{"formula": "Ir(111)-(2×2)-O (θ = 1/4, fcc sites)", "case": "surface Ir atom (bonded to O and 9 Ir, and to Br of the adsorbate; 1.1 Å below the adsorbate-free surface's top heavy atom; one of 3 alike) beside reacted SiBr4 (split into Br2Si (on Ir and O) and 2 × Br (on Ir)), coverage 0.98 per nm²", "xc": "r2SCAN+rVV10", "remark": "other products may be lower", "bonded Ir–O distance [Å]": 2.06, "lower end of the Ir–Ir bond-length range [Å]": 2.66, "longest Ir-Ir bond distance [Å]": 2.82, "d(Ir–Br_ads) [Å]": 2.69}